{"formula": "double perovskite Nd₂MgTiO₆", "xc": "r2SCAN meta-GGA", "remark": "4f levels left out", "band gap pressure coefficient [meV/GPa]": 14.2, "theoretical band gap volume deformation potential [eV]": -2.36, "bulk modulus B [GPa]": 166}
{"formula": "NaSrBO3", "sg": "P21/c", "xc": "r2SCAN meta-GGA", "band gap pressure coefficient [meV/GPa]": 63.0, "theoretical band gap volume deformation potential [eV]": -4.96, "theoretical rate of change of the minimum vertical gap with the natural logarithm of volume [eV]": -4.97, "bulk modulus B [GPa]": 78.8}
{"formula": "yttrium manganese hafnium oxide Y₂MnHfO₆", "sg": "#14", "xc": "r2SCAN+U", "band gap pressure coefficient [meV/GPa]": -40.9, "theoretical band gap volume deformation potential [eV]": 5.77, "fractional change in magnetic moment per fractional change in volume": 0.04, "bulk modulus B [GPa]": 141}
{"formula": "cobalt chromium oxide CoCrO₃", "sg": "#148", "xc": "r2SCAN+U", "band gap pressure coefficient [meV/GPa]": 0.9, "theoretical band gap volume deformation potential [eV]": -0.22, "theoretical rate of change of the minimum vertical gap with the natural logarithm of volume [eV]": 0.26, "fractional change in magnetic moment per fractional change in volume": 1.65, "bulk modulus B [GPa]": 233}
{"formula": "Zr₇O₈N₄", "sg": "#1", "xc": "r2SCAN meta-GGA", "band gap pressure coefficient [meV/GPa]": 5.3, "theoretical band gap volume deformation potential [eV]": -1.15, "theoretical rate of change of the minimum vertical gap with the natural logarithm of volume [eV]": -1.05, "bulk modulus B [GPa]": 216}
{"formula": "CsBrO₄", "sg": "#141", "xc": "r2SCAN meta-GGA", "band gap pressure coefficient [meV/GPa]": 4.8, "theoretical band gap volume deformation potential [eV]": -0.09, "theoretical rate of change of the minimum vertical gap with the natural logarithm of volume [eV]": -0.09, "bulk modulus B [GPa]": 18.0}
{"formula": "moganite (SiO2)", "sg": "C2/c", "experiment": "SiO2 (amorphous, fused silica): bulk modulus 37 GPa (298 K, adiabatic)", "xc": "r2SCAN meta-GGA", "band gap pressure coefficient [meV/GPa]": 134, "theoretical band gap volume deformation potential [eV]": -3.36, "theoretical rate of change of the minimum vertical gap with the natural logarithm of volume [eV]": -2.03, "bulk modulus B [GPa]": 25.0}
{"formula": "strontium aluminum ruthenium oxide Sr₄AlRuO₈", "sg": "#65", "xc": "r2SCAN meta-GGA", "band gap pressure coefficient [meV/GPa]": -0.2, "theoretical band gap volume deformation potential [eV]": 0.03, "theoretical rate of change of the minimum vertical gap with the natural logarithm of volume [eV]": -0.11, "fractional change in magnetic moment per fractional change in volume": 0.15, "bulk modulus B [GPa]": 134}
{"formula": "Sr3Al2HfO8", "sg": "P-3m1", "xc": "r2SCAN meta-GGA", "band gap pressure coefficient [meV/GPa]": 35.0, "theoretical band gap volume deformation potential [eV]": -4.07, "theoretical rate of change of the minimum vertical gap with the natural logarithm of volume [eV]": -3.78, "bulk modulus B [GPa]": 116}
{"formula": "rubidium beryllium phosphide RbBeP", "sg": "#62", "xc": "r2SCAN+rVV10", "band gap pressure coefficient [meV/GPa]": -38.2, "theoretical band gap volume deformation potential [eV]": 1.10, "theoretical rate of change of the minimum vertical gap with the natural logarithm of volume [eV]": -3.18, "bulk modulus B [GPa]": 28.7}
{"formula": "CsHg(NO₃)Cl₂", "sg": "#194", "xc": "r2SCAN meta-GGA", "band gap pressure coefficient [meV/GPa]": 206, "theoretical band gap volume deformation potential [eV]": -2.79, "theoretical rate of change of the minimum vertical gap with the natural logarithm of volume [eV]": -2.79, "bulk modulus B [GPa]": 13.5}
{"formula": "C₈H₁₆B₂CaN₄", "sg": "#68", "xc": "r2SCAN+rVV10", "band gap pressure coefficient [meV/GPa]": -55.1, "theoretical band gap volume deformation potential [eV]": 0.73, "theoretical rate of change of the minimum vertical gap with the natural logarithm of volume [eV]": 0.73, "bulk modulus B [GPa]": 13.2}
{"formula": "magnesium rhodium fluoride MgRhF₆", "sg": "#149", "xc": "r2SCAN meta-GGA", "band gap pressure coefficient [meV/GPa]": -0.8, "theoretical band gap volume deformation potential [eV]": 0.06, "theoretical rate of change of the minimum vertical gap with the natural logarithm of volume [eV]": 0.13, "fractional change in magnetic moment per fractional change in volume": 0.07, "bulk modulus B [GPa]": 70.0}
{"formula": "alpha-K₂ZnBr₄", "xc": "r2SCAN+rVV10", "band gap pressure coefficient [meV/GPa]": -12.5, "theoretical band gap volume deformation potential [eV]": 0.18, "theoretical rate of change of the minimum vertical gap with the natural logarithm of volume [eV]": 0.18, "bulk modulus B [GPa]": 14.5}
{"formula": "aluminum selenide Al₇Se₁₀", "sg": "#155", "xc": "r2SCAN+rVV10", "band gap pressure coefficient [meV/GPa]": 73.0, "theoretical band gap volume deformation potential [eV]": -1.99, "theoretical rate of change of the minimum vertical gap with the natural logarithm of volume [eV]": -1.95, "bulk modulus B [GPa]": 27.2}
{"formula": "La2ZrS5", "sg": "Pnma", "xc": "r2SCAN meta-GGA", "band gap pressure coefficient [meV/GPa]": -5.3, "theoretical band gap volume deformation potential [eV]": 0.40, "theoretical rate of change of the minimum vertical gap with the natural logarithm of volume [eV]": 0.40, "bulk modulus B [GPa]": 75.4}
{"formula": "potassium lithium gallium arsenide K₂LiGaAs₂", "sg": "#64", "xc": "r2SCAN meta-GGA", "band gap pressure coefficient [meV/GPa]": 144, "theoretical band gap volume deformation potential [eV]": -3.97, "theoretical rate of change of the minimum vertical gap with the natural logarithm of volume [eV]": -4.26, "bulk modulus B [GPa]": 27.6}
{"formula": "magnesium nickel oxide Mg₂NiO₄", "sg": "#74", "xc": "r2SCAN+U", "band gap pressure coefficient [meV/GPa]": -0.1, "theoretical band gap volume deformation potential [eV]": 0.02, "theoretical rate of change of the minimum vertical gap with the natural logarithm of volume [eV]": -0.67, "bulk modulus B [GPa]": 160}
{"formula": "Cu2InAlSeS3", "sg": "P1", "xc": "r2SCAN meta-GGA", "band gap pressure coefficient [meV/GPa]": 53.3, "theoretical band gap volume deformation potential [eV]": -4.08, "theoretical rate of change of the minimum vertical gap with the natural logarithm of volume [eV]": -4.08, "bulk modulus B [GPa]": 76.4}
{"formula": "Li2Ti2CoIrSi2", "sg": "P-4m2", "xc": "r2SCAN meta-GGA", "band gap pressure coefficient [meV/GPa]": 0.3, "theoretical band gap volume deformation potential [eV]": -0.05, "theoretical rate of change of the minimum vertical gap with the natural logarithm of volume [eV]": -0.31, "bulk modulus B [GPa]": 172}
{"formula": "WSeS", "sg": "#164", "xc": "r2SCAN+rVV10", "band gap pressure coefficient [meV/GPa]": -94.6, "theoretical band gap volume deformation potential [eV]": 3.80, "theoretical rate of change of the minimum vertical gap with the natural logarithm of volume [eV]": -0.65, "bulk modulus B [GPa]": 40.2}
{"formula": "Ba5Bi2O10", "sg": "Cc", "xc": "r2SCAN meta-GGA", "band gap pressure coefficient [meV/GPa]": 24.4, "theoretical band gap volume deformation potential [eV]": -1.35, "theoretical rate of change of the minimum vertical gap with the natural logarithm of volume [eV]": -1.71, "bulk modulus B [GPa]": 55.3}
{"formula": "iron vanadium oxide FeV₂O₅", "sg": "#63", "xc": "r2SCAN+U", "band gap pressure coefficient [meV/GPa]": -3.6, "theoretical band gap volume deformation potential [eV]": 0.68, "theoretical rate of change of the minimum vertical gap with the natural logarithm of volume [eV]": 0.83, "fractional change in magnetic moment per fractional change in volume": 0.27, "bulk modulus B [GPa]": 189}
{"formula": "Ba2SiS8O28", "sg": "P21/c", "xc": "r2SCAN meta-GGA", "band gap pressure coefficient [meV/GPa]": 68.7, "theoretical band gap volume deformation potential [eV]": -1.28, "theoretical rate of change of the minimum vertical gap with the natural logarithm of volume [eV]": -1.28, "bulk modulus B [GPa]": 18.7}